Within r2SCAN meta-GGA, TiNbV in P4/nmm, No. 129 is found to have a lattice parameter along the a axis of 3.200 Å, a c-axis length of 9.484 Å, a density of 6.556 g/cm3, an average distance from each atom to its closest neighbor of 2.694 Å and a smallest interatomic separation of 2.516 Å. The (110) surface of MgTiIrGa in F-43m (10.9 Å film) was studied in r2SCAN meta-GGA, where its specific surface energy equals 1.77 J/m2. A neutral Ga vacancy (site 6 of 6) in Ga₆AlSb₇ in Cm, No. 8 (supercell of 42 atoms) was studied in r2SCAN meta-GGA, where its calculated energy of the lowest unoccupied state relative to the highest occupied state equals 0.000 eV. Within HSE12s, Zr3CN in Imm2 is found to have an atomic volume of 15.0 Å3/atom. Within PET-OMat-S (machine-learned potential), AgAu3GeSb3 in Pm-3m is found to have an atomic volume of 23.1 Å3/atom. A neutral Ga-on-Mn antisite in MnCo3Ga2 in P-3m1 (36-atom cell, from the pure elements) was studied in PET-OMat-S (machine-learned potential), where its E_f equals -0.10 eV. Within TM, a (010) slab of Ba₂HfOS₃ in Immm, No. 71 (d_slab = 7.5 Å) is found to have an ionization potential of 3.87 eV. A neutral Ca vacancy in CaRhGeSi₂ in I4mm, No. 107 (supercell of 25 atoms) was studied in r2SCAN meta-GGA, where its mean outward displacement of first-shell atoms from the defect site equals -0.036 Å and its maximum host-atom displacement Δr_max equals 0.132 Å. A sheet of CoC4N2H8O4 in C2/m (2 layers) was studied in HSE06+D3, where its ionization potential equals 6.52 eV. Within optPBE-vdW, a (10-10) slab of La₃As₂S in P-3m1, No. 164 (d_slab = 11.1 Å) is found to have a near-Fermi-level density of states (DOS, window half-width ≈ 0.2 eV) of 0.689 states/eV per atom. Within v2-sregTM, a (11-20) slab of Nb₂BAs in P6₃/mmc, No. 194 (d_slab = 8.4 Å) is found to have a work function φ of 4.19 eV. Within SOGGA, Br substituting for Te in Cs2NaLiTe2 in P-4m2 (1 in 8) is found to have a calculated largest E_g near the Fermi energy of 1.963 eV and a calculated energy of the lowest unoccupied state relative to the highest occupied state of 0.000 eV. Within GGA-PBEsol, the (001) surface of ScNi4As2 in P42/mnm (5.6 Å film) is found to have a work function φ of 4.49 eV. A (010) slab of La₈Ag₂Al in C2/m, No. 12 (d_slab = 7.7 Å) was studied in HSE06 hybrid DFT (remark: doubtful: it includes the strain energy of another functional's geometry), where its specific surface energy equals 0.82 J/m2. Ga replacing Si in Ba₂SiSe₄ in Ama2, No. 40 (1 of 4 replaced) was studied in HSE06 hybrid DFT, where its calculated largest E_g near the Fermi energy equals 3.438 eV and its calculated energy of the lowest unoccupied state relative to the highest occupied state equals 0.000 eV. Within PET-OMat-S (machine-learned potential), a (10-10) slab of FeB₄ in P6₃/mmc, No. 194 (d_slab = 9.9 Å) is found to have a specific surface energy of 2.15 J/m2.